First-principles data

| formula | case | method | remark | result |
|---|---|---|---|---|
| InF3(01-12) | ligand transfer F* + CCl4 → Cl* + CFCl3, which hands Cl to a top In atom (originally bonded to 6 F), 1.17 nm² cell | r²SCAN+rVV10 | this method missed its lab check on barriers; the saddle may be that of another motion | intrinsic barrier from the adsorbed state 1.05 eV; transition-state energy relative to the separated reactants 0.62 eV; activation energy of the reverse reaction, measured from the adsorbed products 1.20 eV |
| CaF2 (111) | ligand transfer F* + HCl → Cl* + HF, which hands Cl to a top Ca atom (originally bonded to 7 F), 1.52 nm² surface cell | r²SCAN+rVV10 | this method missed its lab check on barriers; a higher saddle may lie on the way; a more strongly bound state lies off this path | largest cumulative energy rise from any state to a later one on the reaction and desorption pathway 0.46 eV |